Relaxed structures from a DFT study of these cases:
- an O vacancy with added S near the interface of amorphous HfO2 on amorphous Al2O3
- an O vacancy near the interface of amorphous HfO2 on amorphous Al2O3

They can include metastable forms and reference structures, such as a clean host or a free molecule. Learned potentials proposed many of the starting structures, and made any amorphous part.

A periodic cell (Al52Hf40O157S, charge +2), relaxed in r2SCAN:
250
Lattice="11 0 0 0 11 0 0 0 23.3476" pbc="T T T"
Al 7.796 5.771 0.001
Al 3.31 7.172 0.055
O 0.755 4.529 0.158
Hf 0.061 6.573 0.221
Hf 1.174 9.509 0.379
Hf 4.691 2.32 0.467
O 9.673 3.12 0.547
O 2.416 0.177 0.558
O 3.76 5.463 0.559
O 7.11 7.272 0.664
Hf 8.175 1.87 0.839
Hf 4.525 10.006 0.977
O 10.078 8.245 1.148
Hf 8.098 8.953 1.11
O 1.702 7.604 1.261
O 4.426 7.82 1.358
O 8.574 10.99 1.466
O 7.532 4.994 1.604
O 0.967 1.94 1.68
Hf 5.424 5.826 1.812
O 6.31 9.815 1.819
O 4.439 1.149 2.025
O 5.097 3.77 1.97
Hf 0.101 3.78 2.136
O 10.294 5.739 2.071
O 0.892 9.826 2.394
Hf 2.328 0.691 2.733
O 7.109 1.788 2.672
O 3.462 9.927 2.672
O 1.722 4.364 2.998
Hf 3.016 7.979 3.117
Hf 10.826 8.101 3.096
O 8.449 9.023 3.169
Hf 8.466 5.275 3.365
O 4.063 6.286 3.417
Hf 7.352 10.872 3.36
O 9.566 3.496 3.519
O 6.655 6.502 3.477
Hf 5.262 2.609 3.669
O 1.371 7 3.779
O 3.432 1.795 4.1
O 9.502 6.95 4.202
O 7.079 3.978 4.315
O 8.959 0.489 4.442
O 1.225 0.794 4.409
O 4.464 4.2 4.588
Hf 2.566 5.161 4.561
Hf 7.547 7.974 4.741
O 6.418 9.759 4.814
O 10.881 9 4.933
Hf 8.405 2.451 4.966
O 3.278 8.47 5.015
O 6.436 1.557 5.144
Hf 5.764 5.598 5.37
Hf 10.744 10.966 5.391
O 1.852 3.514 5.545
O 7.839 6.017 5.629
O 5.846 7.575 5.889
Hf 2.568 1.54 6.003
O 4.142 0.186 6.078
O 10.294 1.956 6.07
Hf 10.538 7.141 6.135
Hf 4.676 9.239 6.111
O 10.148 5.077 6.192
O 1.395 6.035 6.191
O 8.657 8.582 6.262
O 3.929 5.763 6.565
O 4.214 2.683 6.705
O 8.23 3.138 6.84
O 1.393 10.898 6.779
Hf 0.789 4.138 7.102
Hf 5.622 1.245 7.163
O 6.296 4.893 7.208
Hf 8.382 5.069 7.376
O 0.912 8.121 7.428
O 9.894 10.598 7.381
O 7.721 0.81 7.462
Hf 7.903 9.829 7.585
O 5.876 10.137 7.736
O 1.598 2.338 7.793
Hf 2.58 6.942 7.752
Hf 9.479 1.718 7.946
O 9.537 6.862 7.904
Hf 4.561 4.225 7.958
O 3.751 8.648 7.954
Hf 0.632 9.918 8.326
O 10.162 3.765 8.446
O 2.17 4.994 8.394
O 3.932 0.85 8.656
O 5.917 2.658 8.686
O 0.035 0.779 9.347
O 8.41 9.291 9.398
O 3.603 3.21 9.532
O 8.188 5.383 9.485
O 4.577 5.668 9.523
Hf 4.287 10.085 9.507
Hf 2.103 1.636 9.641
O 2.079 10.341 9.696
O 8.909 2.011 9.87
O 2.482 7.022 9.92
Hf 9.363 7.295 9.874
O 0.024 8.53 9.951
O 5.793 8.617 10.057
Hf 9.387 3.958 10.308
O 5.858 0.175 10.465
Hf 5.186 2.21 10.52
O 1.298 3.589 10.532
Hf 2.814 4.889 10.482
Hf 4.525 7.291 10.77
O 10.309 5.829 10.952
Hf 7.23 9.751 11.068
Hf 10.177 0.897 11.246
O 3.519 1.214 11.162
O 3.531 9.029 11.237
Hf 1.427 8.955 11.366
S 7.055 3.711 11.524
O 8.268 7.84 11.47
O 1.142 1.408 11.697
O 8.293 0.306 11.833
O 4.33 3.848 11.83
O 10.119 2.908 11.922
O 10.949 10.123 12.116
Al 0.862 3.196 12.205
O 3.347 6.108 12.198
O 5.886 6.582 12.177
O 6.606 2.28 12.509
Al 2.696 1.212 12.735
Al 10.626 6.12 12.662
Al 5.021 5.155 12.832
O 0.932 7.427 12.753
Al 7.359 7.307 12.923
O 6.818 9.134 12.976
O 0.719 4.8 13.069
Al 8.178 1.401 13.294
O 2.101 10.507 13.306
O 2.14 2.852 13.436
O 8.894 6.03 13.358
O 4.266 0.757 13.609
O 9.91 0.918 13.613
Al 2.443 6.79 13.604
Al 0.323 10.749 13.904
O 6.403 4.504 14.025
Al 5.6 1.743 14.112
O 3.421 8.219 14.071
O 8.631 2.908 14.222
Al 8.156 4.594 14.213
Al 3.595 10.09 14.287
O 6.963 0.614 14.394
O 4.418 5.756 14.488
Al 6.789 9.835 14.594
Al 1.517 4.124 14.687
O 6.745 7.276 14.727
O 0.818 1.209 15.045
Al 10.229 2.194 14.954
Al 4.855 7.558 14.994
O 1.94 5.898 15.079
O 5.163 9.509 15.218
O 10.734 9.684 15.194
O 10.819 3.883 15.359
Al 5.327 4.55 15.414
O 5.184 2.741 15.555
O 8.121 9.281 15.623
O 3.164 10.932 15.802
O 8.364 5.218 15.887
Al 8.119 7.433 15.946
O 2.407 3.276 16.021
Al 2.208 1.419 16.076
O 9.906 7.136 16.138
O 9.519 1.276 16.282
Al 9.259 10.468 16.388
Al 10.213 5.242 16.463
Al 0.013 8.503 16.489
O 4.274 7.289 16.645
Al 2.269 6.313 16.832
O 5.837 4.944 17.043
O 1.592 7.981 17.145
Al 4.291 10.359 17.093
Al 5.503 2.347 17.329
O 0.691 5.585 17.369
O 7.22 2.894 17.459
Al 7.627 4.723 17.458
O 7.316 7.194 17.519
O 5.37 0.669 17.609
Al 8.499 1.702 17.625
O 10.309 9.731 17.63
O 7.996 0.025 17.663
O 2.542 1.602 17.778
Al 2.534 3.436 17.823
Al 5.555 7.599 17.822
O 3.173 5.212 17.934
O 9.557 4.442 17.977
O 5.453 9.307 17.987
O 2.894 10.119 18.223
O 4.391 3.194 18.498
Al 4.864 5.005 18.579
Al 2.071 8.694 18.708
Al 6.727 10.358 18.671
O 1.141 3.578 18.947
Al 0.15 5.087 19.049
O 9.148 2.1 19.183
O 7.614 5.194 19.178
O 5.282 6.624 19.23
Al 10.653 10.419 19.242
Al 2.649 0.552 19.294
Al 7.963 7.066 19.327
O 0.815 0.69 19.525
O 9.686 6.984 19.523
O 7.531 8.938 19.506
Al 8.813 3.889 19.656
O 0.648 9.043 19.688
O 1.087 6.307 19.988
O 3.03 7.962 19.965
O 6.68 0.475 20.146
Al 0.945 2.349 20.211
O 2.7 2.028 20.338
O 5.326 4.482 20.345
O 9.428 10.806 20.418
Al 3.937 3.236 20.462
Al 10.975 7.617 20.474
Al 8.255 1.307 20.569
O 10.28 4.271 20.573
O 3.758 10.682 20.561
Al 2.663 6.356 20.811
O 7.822 3.079 20.9
Al 5.717 6.148 21.044
O 2.942 4.574 21.144
O 7.244 7.06 21.059
Al 7.212 8.81 21.232
Al 3.948 8.925 21.178
Al 5.261 0.351 21.294
O 5.048 2.285 21.467
O 5.619 9.421 21.612
Al 6.373 3.53 21.693
O 4.298 7.005 21.75
O 0.449 2.431 21.928
O 0.082 8.133 22.181
Al 9.541 10.663 22.167
O 8.496 1.061 22.339
Al 10.374 3.888 22.377
O 6.383 5.145 22.471
O 1.936 6.387 22.469
O 8.382 9.345 22.454
O 9.45 5.566 22.74
O 3.092 8.975 22.828
Al 2.506 4.583 22.93
O 0.086 10.98 22.913
O 5.17 0.435 23.066
O 2.817 2.818 23.249
Al 1.333 1.559 23.286
O 6.626 2.753 23.333

A periodic cell (Al52Hf40O157S), relaxed in r2SCAN:
250
Lattice="11 0 0 0 11 0 0 0 23.3476" pbc="T T T"
Al 7.781 5.756 0.018
Al 3.311 7.183 0.051
O 0.737 4.544 0.154
Hf 0.046 6.597 0.23
Hf 1.181 9.532 0.366
O 2.394 0.202 0.549
Hf 4.678 2.297 0.457
O 9.646 3.125 0.515
O 3.753 5.47 0.55
O 7.133 7.283 0.647
Hf 8.164 1.861 0.79
Hf 8.071 8.979 1.034
Hf 4.509 10.01 1.001
O 10.075 8.297 1.116
O 1.724 7.635 1.208
O 4.42 7.841 1.361
O 8.599 0.015 1.466
O 7.467 4.996 1.615
O 0.951 1.976 1.673
O 6.329 9.848 1.761
Hf 5.356 5.835 1.879
O 4.412 1.134 2.016
O 5.055 3.761 1.97
O 10.188 5.71 2.028
Hf 0.047 3.814 2.151
O 0.849 9.905 2.366
O 7.058 1.784 2.628
Hf 2.315 0.75 2.747
O 3.403 9.952 2.672
O 1.643 4.452 3.019
Hf 2.88 8.027 3.129
Hf 10.636 8.345 3.135
O 8.448 9.049 3.137
Hf 7.391 10.902 3.341
Hf 8.425 5.314 3.365
O 3.899 6.314 3.358
O 9.537 3.53 3.548
O 6.581 6.49 3.5
Hf 5.288 2.639 3.682
O 1.156 7.206 3.769
O 3.448 1.872 4.102
O 9.418 7.014 4.205
O 7.074 4.003 4.349
O 1.224 0.894 4.424
O 8.939 0.575 4.494
O 4.503 4.258 4.585
Hf 2.599 5.149 4.581
O 6.292 9.771 4.639
Hf 7.456 7.993 4.746
O 3.211 8.534 5.018
O 10.775 9.169 4.986
Hf 8.379 2.534 5.066
O 6.451 1.622 5.227
Hf 10.74 0.131 5.48
O 1.855 3.538 5.535
Hf 5.744 5.58 5.596
O 7.764 6.079 5.704
O 5.726 7.599 5.858
Hf 4.653 9.35 6.045
O 4.193 0.324 6.057
Hf 2.612 1.643 6.058
O 10.141 5.178 6.128
O 1.452 6.103 6.105
Hf 10.666 7.234 6.075
O 10.255 2.078 6.195
O 8.484 8.762 6.214
O 3.875 5.684 6.631
O 1.426 0.049 6.793
O 4.262 2.852 6.883
O 8.146 3.247 6.902
Hf 0.718 4.22 7.054
Hf 5.626 1.355 7.28
Hf 8.441 5.187 7.435
O 0.99 8.225 7.399
O 9.915 10.699 7.406
O 6.298 5.017 7.47
Hf 7.936 9.96 7.64
O 5.896 10.216 7.643
O 7.715 0.967 7.733
Hf 2.674 6.975 7.748
O 1.625 2.487 7.816
O 9.591 7.051 7.789
O 3.758 8.757 7.915
Hf 9.485 1.863 8.122
O 10.118 3.864 8.365
Hf 4.61 4.238 8.351
Hf 0.697 10.009 8.363
O 1.639 5.338 8.482
O 3.903 0.884 8.574
O 5.837 2.711 8.976
O 4.175 6.088 9.203
O 0.026 0.871 9.347
O 8.486 9.357 9.38
O 8.413 5.557 9.477
Hf 4.382 10.104 9.475
Hf 2.302 1.764 9.602
O 2.173 10.399 9.718
O 3.132 3.639 9.797
Hf 9.55 7.402 9.806
O 5.826 8.579 10.022
O 0.044 8.822 9.967
O 9.045 2.318 10.175
O 2.281 7.358 10.154
O 6.06 0.11 10.294
Hf 9.689 4.273 10.394
O 10.89 6.011 10.416
Hf 1.907 5.296 10.529
O 0.648 3.576 10.695
Hf 4.482 7.293 10.791
Hf 5.673 2.116 10.969
Hf 7.303 9.686 11.065
O 3.857 1.343 11.163
O 3.677 9.131 11.243
Hf 10.311 0.921 11.294
O 8.313 7.842 11.326
Hf 1.568 9.005 11.37
O 1.46 1.376 11.493
O 5.29 3.931 11.531
O 8.477 0.219 11.908
O 3.414 5.937 12.016
O 5.911 6.636 12.183
O 10.951 10.201 12.202
Al 1.072 3.008 12.358
S 8.86 5.118 12.534
Al 2.882 1.022 12.655
O 6.538 1.754 12.799
Al 5.209 5.117 12.771
Al 7.465 7.341 12.832
O 0.956 7.465 12.832
O 10.557 2.177 12.888
O 1.42 4.728 12.915
O 6.819 9.122 12.96
O 2.132 10.345 13.186
Al 8.082 0.92 13.544
O 2.382 2.553 13.527
Al 2.389 6.443 13.471
O 4.303 0.409 13.597
O 8.889 7.537 13.919
O 3.391 7.987 13.942
O 6.361 4.312 14.033
Al 10.608 7.606 14.01
Al 0.344 10.563 13.961
Al 8.072 4.096 14.244
Al 5.606 1.337 14.257
Al 3.543 9.86 14.255
O 9.555 0.093 14.422
O 8.529 2.446 14.427
O 4.346 5.531 14.385
Al 1.655 4.052 14.661
Al 6.722 9.422 14.728
O 6.896 0.223 14.754
O 6.551 7.334 14.785
Al 10.273 2.022 14.864
Al 4.724 7.348 14.944
O 0.257 9.02 14.888
O 0.823 0.982 14.998
O 1.92 5.839 15.123
O 10.913 3.775 15.197
O 5.009 9.319 15.291
Al 5.233 4.311 15.359
O 5.173 2.506 15.597
O 8.434 5.095 15.733
Al 8.221 7.305 15.669
O 8.122 9.142 15.831
O 3.11 10.796 15.763
O 10.153 6.985 15.943
Al 2.227 1.322 16.002
O 2.453 3.2 16.021
Al 9.097 10.651 16.23
Al 10.3 5.048 16.366
O 9.786 1.438 16.503
O 4.185 7.092 16.617
Al 0.094 8.424 16.556
Al 2.317 6.227 16.855
O 5.785 4.861 16.953
Al 4.312 10.191 16.99
O 1.622 7.868 17.231
O 10.368 9.838 17.348
Al 5.555 2.217 17.367
Al 7.618 4.834 17.387
O 0.721 5.45 17.355
O 7.421 6.924 17.377
O 7.226 2.906 17.502
O 8.01 0.152 17.632
O 5.362 0.522 17.631
O 2.527 1.516 17.728
Al 8.605 1.825 17.654
Al 5.613 7.436 17.653
Al 2.51 3.34 17.828
O 9.527 4.422 17.92
O 5.529 9.15 17.856
O 3.159 5.096 17.997
O 2.954 10.034 18.205
O 4.42 3.087 18.501
Al 4.875 4.912 18.542
Al 6.716 10.343 18.536
Al 2.088 8.654 18.726
O 1.095 3.497 18.947
Al 0.136 5.038 19.027
O 5.309 6.567 19.134
Al 10.618 10.419 19.069
Al 2.675 0.492 19.241
O 9.218 2.12 19.248
O 7.587 5.165 19.169
Al 7.974 7.027 19.244
O 9.698 6.949 19.428
O 7.581 8.917 19.364
O 0.834 0.605 19.496
O 0.561 8.999 19.538
Al 8.771 3.888 19.645
O 1.08 6.268 19.967
O 2.991 7.945 20.014
O 6.684 0.426 20.101
Al 0.927 2.256 20.187
O 2.691 1.98 20.296
O 5.285 4.465 20.331
O 9.43 10.773 20.32
Al 3.911 3.204 20.448
Al 10.96 7.587 20.418
Al 8.238 1.288 20.527
O 3.758 10.651 20.54
O 10.224 4.317 20.566
Al 2.65 6.319 20.807
O 7.763 3.041 20.858
Al 5.739 6.144 20.976
O 7.245 7.087 20.965
Al 7.241 8.835 21.1
O 2.917 4.539 21.151
Al 3.97 8.901 21.173
Al 5.266 0.32 21.26
O 5.028 2.26 21.454
O 5.649 9.409 21.534
Al 6.342 3.526 21.663
O 4.321 6.986 21.725
O 0.44 2.439 21.903
O 0.066 8.117 22.125
Al 9.571 10.639 22.067
O 8.517 1.035 22.293
Al 10.366 3.914 22.354
O 6.43 5.15 22.395
O 8.38 9.35 22.381
O 1.935 6.387 22.46
O 9.437 5.587 22.74
O 3.118 8.992 22.816
Al 2.492 4.589 22.933
O 0.089 10.973 22.854
O 5.149 0.407 23.041
Al 1.321 1.583 23.28
O 2.808 2.823 23.251
O 6.603 2.752 23.31

A periodic cell (Al52Hf40O157S), relaxed in r2SCAN:
250
Lattice="11 0 0 0 11 0 0 0 23.3476" pbc="T T T"
Al 7.756 5.756 0.004
Al 3.299 7.173 0.05
O 0.726 4.536 0.165
Hf 0.029 6.584 0.247
Hf 1.166 9.521 0.341
Hf 4.673 2.292 0.446
O 2.387 0.194 0.535
O 9.638 3.115 0.527
O 3.74 5.466 0.558
O 7.074 7.268 0.657
Hf 8.157 1.846 0.768
Hf 8.028 8.97 1.017
Hf 4.485 10.003 0.99
O 10.01 8.26 1.121
O 1.679 7.631 1.252
O 4.394 7.837 1.365
O 8.574 -0.001 1.461
O 7.464 4.999 1.609
O 0.949 1.968 1.671
O 6.303 9.842 1.759
Hf 5.362 5.847 1.863
O 4.4 1.124 2.009
O 5.053 3.759 1.969
O 10.182 5.685 2.039
Hf 0.045 3.799 2.153
O 0.801 9.931 2.346
O 7.048 1.78 2.614
Hf 2.31 0.746 2.732
O 3.365 9.934 2.66
O 1.644 4.459 3.015
Hf 2.848 8.02 3.145
Hf 10.588 8.411 3.113
O 8.433 9.059 3.133
Hf 7.379 10.902 3.331
Hf 8.433 5.316 3.351
O 3.882 6.316 3.359
O 6.57 6.478 3.502
O 9.54 3.526 3.554
Hf 5.304 2.625 3.66
O 1.088 7.273 3.855
O 3.462 1.859 4.098
O 9.409 7.033 4.192
O 7.081 3.995 4.343
O 1.225 0.89 4.41
O 8.945 0.582 4.471
O 4.53 4.241 4.587
Hf 2.651 5.087 4.564
O 6.249 9.757 4.591
Hf 7.458 7.992 4.734
O 3.225 8.549 5.024
O 10.72 9.188 5.003
Hf 8.387 2.535 5.056
O 6.47 1.61 5.223
Hf 10.735 0.144 5.469
O 1.868 3.504 5.522
Hf 5.777 5.566 5.594
O 7.795 6.072 5.679
O 5.731 7.579 5.852
Hf 2.636 1.629 6.042
Hf 10.83 7.208 5.965
Hf 4.688 9.348 6.026
O 4.216 0.32 6.08
O 10.219 5.183 6.096
O 1.558 6.07 6.092
O 10.269 2.066 6.196
O 8.356 8.842 6.225
O 3.939 5.646 6.672
O 1.445 0.054 6.762
O 4.291 2.848 6.885
O 8.188 3.268 6.889
Hf 0.781 4.219 7.055
Hf 5.654 1.367 7.28
Hf 8.5 5.217 7.39
O 1.079 8.225 7.351
O 9.931 10.681 7.423
O 6.362 5.023 7.47
O 9.668 7.089 7.702
Hf 7.953 9.969 7.706
O 5.922 10.228 7.666
O 7.745 0.978 7.756
O 1.664 2.48 7.816
Hf 2.739 6.978 7.773
O 3.828 8.753 7.933
Hf 9.517 1.868 8.114
O 10.161 3.884 8.335
Hf 4.664 4.253 8.341
Hf 0.744 10.012 8.324
O 1.694 5.335 8.481
O 3.972 0.9 8.612
O 5.883 2.72 8.979
O 4.257 6.087 9.219
O 0.036 0.875 9.336
O 8.472 9.244 9.448
O 8.46 5.616 9.462
Hf 4.435 10.108 9.461
Hf 2.337 1.784 9.613
Hf 9.62 7.414 9.706
O 2.213 10.424 9.68
O 3.191 3.653 9.803
O 0.096 8.822 9.904
O 2.352 7.37 10.081
O 5.918 8.58 10.084
O 9.068 2.365 10.164
O 6.122 0.114 10.341
Hf 9.746 4.286 10.331
O 10.938 6.036 10.366
Hf 1.975 5.315 10.538
O 0.698 3.594 10.639
Hf 4.525 7.304 10.787
Hf 5.661 2.149 10.974
Hf 7.345 9.728 11.106
O 3.865 1.361 11.193
O 3.72 9.142 11.213
Hf 10.337 0.937 11.296
Hf 1.609 9.058 11.335
O 1.467 1.401 11.475
O 5.327 3.975 11.539
O 8.793 7.848 11.641
O 8.482 0.261 11.905
O 3.453 6.01 12.041
O 10.949 10.208 12.15
O 6.018 6.654 12.167
Al 1.061 3.057 12.331
O 0.871 7.474 12.593
Al 2.854 1.054 12.676
S 9.377 5.054 12.652
O 6.518 1.77 12.794
O 1.448 4.788 12.842
Al 5.245 5.165 12.778
O 10.572 2.194 12.861
Al 10.084 7.285 12.882
O 6.848 9.18 12.993
Al 7.343 7.44 13.075
O 2.133 10.348 13.124
Al 2.257 6.503 13.441
O 2.358 2.616 13.498
O 4.25 0.454 13.648
Al 8.07 0.935 13.559
O 3.314 7.998 13.943
O 6.5 4.419 13.975
Al 0.288 10.471 13.974
O 8.818 7.376 14.084
Al 5.58 1.369 14.255
Al 8.188 4.146 14.267
Al 3.471 9.878 14.274
O 9.519 0.094 14.41
O 8.546 2.469 14.377
O 4.44 5.549 14.399
Al 1.659 4.05 14.665
O 6.859 0.26 14.758
Al 10.285 2.034 14.847
O 6.485 7.42 14.802
O 0.256 8.977 14.839
Al 6.668 9.474 14.8
O 0.804 0.969 14.943
Al 4.651 7.363 14.96
O 1.968 5.812 15.094
O 10.903 3.803 15.19
Al 5.373 4.365 15.334
O 4.942 9.347 15.291
O 5.228 2.578 15.565
O 8.434 5.023 15.799
Al 8.268 7.378 15.826
O 3.037 10.784 15.784
O 8.077 9.192 15.861
Al 2.146 1.291 16.037
O 2.409 3.146 16.019
Al 9.133 10.652 16.241
Al 10.276 5.112 16.415
O 9.954 6.978 16.379
Al 0.06 8.372 16.436
O 9.786 1.458 16.487
O 4.157 7.096 16.634
Al 2.313 6.217 16.842
O 5.802 4.859 16.973
Al 4.264 10.205 16.999
O 1.592 7.839 17.207
O 0.764 5.38 17.346
O 10.388 9.834 17.327
Al 5.555 2.238 17.351
Al 7.618 4.815 17.425
O 7.347 6.944 17.417
O 7.232 2.901 17.532
O 8.023 0.16 17.646
O 5.352 0.536 17.581
Al 8.621 1.829 17.664
Al 5.567 7.449 17.686
O 2.489 1.502 17.753
Al 2.483 3.336 17.814
O 5.494 9.168 17.853
O 9.551 4.426 17.986
O 3.16 5.077 17.983
O 2.925 10.02 18.221
O 4.409 3.07 18.501
Al 4.86 4.899 18.541
Al 6.704 10.351 18.519
Al 2.044 8.627 18.697
O 1.104 3.479 18.977
Al 0.147 5.007 19.029
Al 10.6 10.389 19.047
O 7.576 5.164 19.195
O 5.261 6.557 19.153
Al 2.638 0.473 19.26
O 9.228 2.116 19.263
Al 7.942 7.031 19.267
O 7.531 8.92 19.367
O 0.803 0.585 19.516
O 9.635 6.968 19.556
O 0.546 8.989 19.555
Al 8.777 3.89 19.668
O 1.052 6.26 19.975
O 2.961 7.937 20.005
O 6.658 0.425 20.095
Al 0.905 2.235 20.2
O 2.67 1.955 20.328
O 5.268 4.449 20.332
O 9.406 10.749 20.308
Al 3.886 3.189 20.442
Al 10.948 7.591 20.446
Al 8.225 1.274 20.515
O 3.737 10.639 20.548
O 10.229 4.301 20.596
Al 2.625 6.315 20.805
O 7.752 3.03 20.859
Al 5.702 6.134 20.977
O 7.193 7.091 20.984
Al 7.205 8.836 21.098
O 2.904 4.535 21.157
Al 3.941 8.892 21.163
Al 5.244 0.313 21.259
O 5.007 2.255 21.462
O 5.617 9.405 21.556
Al 6.325 3.519 21.65
O 4.29 6.982 21.731
O 0.43 2.425 21.92
Al 9.561 10.619 22.048
O 0.084 8.138 22.162
O 8.509 1.018 22.283
Al 10.36 3.902 22.365
O 6.4 5.138 22.4
O 8.357 9.339 22.378
O 1.915 6.382 22.474
O 9.421 5.589 22.755
O 3.09 8.977 22.82
Al 2.482 4.584 22.936
O 0.07 10.964 22.855
O 5.141 0.404 23.043
Al 1.319 1.577 23.276
O 6.597 2.747 23.304
O 2.8 2.821 23.261
